We ran PBEsol on r2SCAN geometries on interstitial O (1.5 Å outside the electrode's outer plane; nearest its centre are O at 0.0 Å, Hf at 2.0 Å and Mo at 2.0 Å) in a stack of monoclinic HfO2(010) between Mo(110) electrodes with 5.6 more O per nm² (remark: atoms' shifts narrowly missed their lab check; one small model of the interface) and found that its initial-state Hf 4f XPS shift produced by the defect at a single atomic site 2.0 Å from its center is -0.30 eV, its initial-state Mo 3d XPS shift produced by the defect at a single atomic site 2.0 Å from its center is 0.24 eV, its initial-state Mo 3d XPS shift produced by the defect at a single atomic site 2.1 Å from its center is 0.34 eV, its defect-induced O 1s core-level binding energy shift (initial-state approximation, single atom at 2.5 Å from the defect centre, lower-valued of 2 groups there) is -0.21 eV, its defect-induced ΔE_B(O 1s) (initial state, one atom 2.5 Å from the defect center, higher of 2 distinct values there) is -0.14 eV and its initial-state O 1s XPS shift produced by the defect at a single atomic site 2.6 Å from its center is -0.19 eV.

We ran PBEsol on r2SCAN geometries on Si on Hf's site (3.0 Å into the amorphous HfO2 from the electrode's outer plane; nearest its centre are Si at 0.0 Å, O at 1.6 Å and O at 1.6 Å) in a stack of amorphous HfO2 between TaN(001) electrodes with 4.8 more O per nm² (remark: atoms' shifts narrowly missed their lab check; one small model of the interface; the stack has a lower, rebuilt form; includes a wider rearrangement of the stack) and found that its defect-induced initial-state Hf 4f binding-energy shift averaged over 2 atoms 3.7 Å from the defect center is 0.11 eV, its initial-state N 1s XPS shift produced by the defect at a single atomic site 3.7 Å from its center is -0.10 eV and its initial-state O 1s XPS shift produced by the defect at a single atomic site 3.8 Å from its center is -0.06 eV.

We ran PBEsol on HSE06 geometries on an O vacancy (charge 0; 5.9 Å into the orthorhombic Hf0.5Zr0.5O2 from the interface; nearest its centre are Zr at 2.0 Å, Zr at 2.1 Å and Hf at 2.1 Å) in a stack of o-Hf0.5Zr0.5O2(100) on a-SiO2 (remark: atoms' shifts narrowly missed their lab check; one small model of the interface; the alloy is an ordered stand-in) and found that its initial-state Hf 4f XPS shift produced by the defect at a single atomic site 3.4 Å from its center is -0.07 eV and its initial-state O 1s XPS shift produced by the defect at a single atomic site 3.5 Å from its center is 0.02 eV.

We ran PBEsol on HSE06 geometries on an O vacancy with added H (charge +1; 1.2 Å into the amorphous HfO2 from the interface; nearest its centre are H at 0.0 Å, Hf at 2.0 Å and Hf at 2.2 Å) in a stack of amorphous HfO2 on amorphous SiO2 (remark: atoms' shifts narrowly missed their lab check; one small model of the interface) and found that its initial-state Hf 4f XPS shift produced by the defect at a single atomic site 2.0 Å from its center is 0.39 eV, its defect-induced Hf 4f core-level binding energy shift (initial-state approximation, single atom at 2.2 Å from the defect centre, lower-valued of 2 groups there) is 0.23 eV, its defect-induced ΔE_B(Hf 4f) (initial state, one atom 2.2 Å from the defect center, higher of 2 distinct values there) is 0.43 eV, its initial-state O 1s XPS shift produced by the defect at a single atomic site 2.3 Å from its center is 0.36 eV, its initial-state O 1s XPS shift produced by the defect at a single atomic site 2.5 Å from its center is 0.31 eV and its defect-induced O 1s core-level binding energy shift (initial-state approximation, single atom at 2.6 Å from the defect centre, lower-valued of 2 groups there) is 0.28 eV.

We ran PBEsol on r2SCAN geometries on Y on Hf's site (2.9 Å into the orthorhombic Hf0.5Zr0.5O2 from the electrode's outer plane that the polarization points towards; nearest its centre are Y at 0.0 Å, O at 2.2 Å and O at 2.2 Å) in a stack of TiN(111)/orthorhombic Hf0.5Zr0.5O2/TiN(111) stack with 5.6 additional O atoms per nm² (remark: atoms' shifts narrowly missed their lab check; one small model of the interface; the oxide has a head-to-head domain wall) and found that its initial-state Hf 4f XPS shift produced by the defect at a single atomic site 3.7 Å from its center is -0.03 eV.